Calculated properties

| crystal | system | method | remark | result |
|---|---|---|---|---|
| amorphous InGaZnO4 of low density (5.24 g/cm³) | O atom (neighbours Ga at 1.88 Å (which has 4 O), Zn at 1.92 Å (4 O), Ga at 1.94 Å (4 O), Ga at 2.34 Å (5 O); 2.44 Å from the defect) at an O vacancy holding two H (charge +1; as two H on metals; the missing O was bonded to 2 In and 2 Zn; nearest metals In at 2.0 Å, In at 2.2 Å, Zn at 2.2 Å, Zn at 2.3 Å and Ga at 3.4 Å) | LAK on r2SCAN geometries | a learned potential made the glass; this form is never the stable one in HSE06 | net s spin on the atom (in its PAW sphere) 0.003 electrons; net p spin on the atom (in its PAW sphere) 0.081 electrons |
| methyl-capped low-cristobalite SiO2(101) with 2.4 trimethylsiloxyl groups and 2.4 OH per nm² | etch step (*O)Si(CH3)3 + HCl(g) + H2O(g) → (*O)SiCl(CH3)2 + CH4(g) + H2O(g) (HCl replacing CH3, with H2O as the proton's relay), 1.63 nm² cell | r2SCAN+rVV10 | - | length of the new Si-Cl bond in the product 2.07 Å |